Computed values

triclinic C8H8O2Te2 in P-1 / HSE06+D3(BJ) / calculated smallest direct gap 1.039 eV
monoclinic C2O4Pb in C2/c, cell parameters taken from SnC2O4 / mBJ / calculated smallest direct gap 4.297 eV
orthorhombic Al2LaO6Sc in Imm2 / vdW-DF / calculated smallest direct gap 3.693 eV
tetragonal Ba2O5Sc2 in P4/mmm / MN12-SX / calculated smallest direct gap 2.539 eV